DFT results

Task: estimate the PBEsol result for GaAl7Ir2Ba2 (P2/m).
Answer: Debye temperature from elastic constants 305.1 K

Task: estimate the PET-MAD-S 1.6 (machine-learned potential) result for InZnY2 (Amm2).
Answer: Debye temperature from elastic constants 248.3 K

Task: estimate the MACE-MPA-0 (machine-learned potential) result for Pd4FeTa (Cmmm).
Answer: Debye temperature from elastic constants 324.0 K

Task: estimate the PBEsol result for Ag2AlBiO4 (P2/m).
Answer: Debye temperature from elastic constants 305.7 K

Q: What does PBEsol give for AlWNb2 (P4/mmm)?
A: The Debye temperature from elastic constants is 364.9 K.

Task: estimate the PBEsol result for ScSeF (P6_3mc).
Answer: Debye temperature from elastic constants 369.0 K

Q: What does PBEsol give for Al6N5As (R3)?
A: The Debye temperature from elastic constants is 722.2 K.

Task: estimate the r2SCAN result for PdYP (P-6m2).
Answer: Debye temperature from elastic constants 340.3 K

Task: estimate the HSE06 result for BaSiOSe2 (P2_12_12_1) (cell parameters taken from SrSiOSe2).
Answer: Debye temperature from elastic constants 229.1 K

Q: What does r2SCAN give for CdGa2S2Se2 (P1) (on the lattice of MnGa2S2Se2)?
A: The Debye temperature from elastic constants is 255.7 K.

Q: What does PET-OMat-S (machine-learned potential) give for Ni2FeTa (I4/mmm)?
A: The Debye temperature from elastic constants is 391.8 K.

Q: What does PBEsol give for Pt5S (C2/m)?
A: The Debye temperature from elastic constants is 244.5 K.